{"compound": "Ti5In4", "space_group": "I4/mmm", "system": "(110) surface, 21.4 Å film", "method": "mBEEF", "remark": "doubtful: it includes the strain energy of another functional's geometry", "surface formation energy [J m⁻²]": 1.59}
{"compound": "Hf4Se3STe4", "space_group": "Cm, monoclinic", "method": "r2SCAN+D3(BJ)", "formation enthalpy [eV per atom]": -1.30}
{"compound": "Ba4Mg4As3PO2", "space_group": "Amm2, orthorhombic", "method": "DFT (PBEsol)", "remark": "doubtful: the gap is so narrow that the bands may be inverted", "directional harmonic mean hole mass ⟨1/m_h*⟩⁻¹ [m0]": 0.365}
{"compound": "Mn2Co4AlSi", "space_group": "C2/m, monoclinic", "method": "SOGGA", "magnetization M [μ_B/atom]": 1.12}
{"compound": "Sn2GeSi", "space_group": "P63mc, hexagonal", "method": "r2SCAN meta-GGA", "lattice parameter along the a axis [Å]": 4.257, "c-axis length [Å]": 14.28}
{"compound": "MgCe2Cu2(100) surface", "space_group": "P4/mbm, tetragonal", "system": "film 7.7 angstroms in thickness", "method": "DFT (PBEsol)", "work function φ [eV]": 2.94}
{"compound": "TlSe-type InGaSe2(100) surface", "system": "film 4.0 angstroms in thickness", "method": "r2SCAN meta-GGA", "surface formation energy [J m⁻²]": 0.30}
{"compound": "RhCo4Al5", "space_group": "P4/mmm, tetragonal", "method": "r2SCAN meta-GGA", "average DOS within approximately ±0.2 eV of the Fermi level [states/eV per atom]": 0.423}
{"compound": "Co2Al5", "space_group": "P63/mmc, hexagonal", "system": "Sn-for-Al substitution (next to 10 Al and 3 Co), 1 of 20 replaced", "method": "r2SCAN meta-GGA", "lattice parameter along the a axis [Å]": 7.682, "c-axis length [Å]": 7.535, "average distance from the dopant site to its 13 nearest neighbors [Å]": 2.867, "relative change in volume per atom [%]": 1.875}
{"compound": "Sc4Ga2O", "space_group": "I4/mmm, tetragonal", "method": "DFT (PBEsol)", "elastic tensor component C33 [GPa]": 158.9, "elastic tensor component C44 [GPa]": 31.27, "isotropic Poisson ratio (VRH)": 0.267, "longitudinal sound speed in the polycrystalline material [km s⁻¹]": 6.063, "polycrystalline transverse sound velocity [km s⁻¹]": 3.417, "elastic-constant Debye temperature T_D [K]": 431.9}
{"compound": "Ge5Si", "space_group": "R32, rhombohedral", "method": "r2SCAN meta-GGA", "lattice parameter along the a axis [Å]": 6.863, "c-axis length [Å]": 19.65}
{"compound": "Y4Zn3Al", "space_group": "R-3m", "method": "HSEsol", "average DOS within approximately ±0.2 eV of the Fermi level [states/eV per atom]": 0.614}
{"compound": "Ag3SbF12", "space_group": "P-1", "system": "neutral Ag vacancy (2-fold site), 32-atom cell", "method": "r2SCAN+D3(BJ)", "net μ_spin per cell [μ_B]": 1, "largest atomic spin magnetic moment [μ_B]": 0.573}
{"compound": "CaIrO3-type magnesium metagermanate", "system": "P-for-O substitution (4-fold site), 1 of 18 replaced", "method": "r2SCAN+D3(BJ)-ATM", "net μ_spin per cell [μ_B]": 1, "largest atomic spin magnetic moment [μ_B]": 0.455}
{"compound": "Hf3WO8", "space_group": "P2", "system": "neutral Hf vacancy (site 1 of 3), 24-atom cell, from the pure elements", "method": "HSE06 hybrid DFT", "remark": "doubtful: it includes the strain energy of another functional's geometry", "formation enthalpy [eV]": 3.28}
{"compound": "CoNi2Zn", "space_group": "R-3m", "system": "(10-10) surface, 5.8 Å film", "method": "r2SCAN meta-GGA", "work function φ [eV]": 4.56}
{"compound": "Li8TeSe3O16", "space_group": "P2, monoclinic", "method": "SOGGA", "remark": "doubtful", "directional harmonic mean hole mass ⟨1/m_h*⟩⁻¹ [m0]": 3.196}
{"compound": "FeAl (iron monoaluminide)", "space_group": "Imma, orthorhombic", "system": "(001)-oriented surface, film 12.2 angstroms in thickness", "method": "r2SCAN meta-GGA", "work function φ [eV]": 4.44}
{"compound": "Cd3Zn2S5", "space_group": "Imm2, orthorhombic", "system": "neutral interstitial Cd, 30 atoms per supercell, pure elements as reference", "method": "r2SCAN+D3(BJ)", "formation enthalpy [eV]": 3.46}
{"compound": "Ta2Mo5", "space_group": "I4/mmm, tetragonal", "method": "PET-MAD-S 1.6 (machine-learned potential)", "incompressibility [GPa]": 178}
{"compound": "Na2CrF4", "space_group": "P21/c, monoclinic", "method": "PBEsol+SOC", "magnetization M [μ_B/atom]": 0.57}
{"compound": "HfIn2", "system": "film with its surfaces parallel to the (001) planes, approximately 13 Å thick", "method": "HSE06 hybrid DFT", "theoretical bandgap energy [eV]": 0.00}
{"compound": "Co3PdNi4", "space_group": "R3m, rhombohedral", "method": "DFT-LDA", "average DOS within approximately ±0.4 eV of the Fermi level [states/eV per atom]": 1.381, "spin polarisation of the electronic states near the Fermi level [%]": -56.87, "largest atomic spin magnetic moment [μ_B]": 1.716}
{"compound": "TiCo2Al2", "space_group": "R3m", "system": "(11-20) surface, 8.2 Å film", "method": "DFT (PBEsol)", "average nearest-neighbor distance [Å]": 2.304, "vertical distance between the film's topmost and bottommost nuclei [Å]": 7.415, "shortest interatomic contact [Å]": 2.171}